Simulation summary

Q: What does r2SCAN meta-GGA give for YFe2Al10 (Cmcm, #63) (remark: metallic, and in good metals electrons carry most of the heat)?
A: The bulk/shear modulus ratio is 1.35, the compressional wave velocity is 7.21 km/s, the S-wave velocity VS is 4.40 km/s, the mean sound velocity vm is 4.85 km/s, the Debye temperature is 582 K and the κL,min is 1.4 W/(m K).

Task: estimate the HSE06 hybrid DFT result for ScGaO3 (P63/mmc, #194).
Answer: calculated E_gap 4.71 eV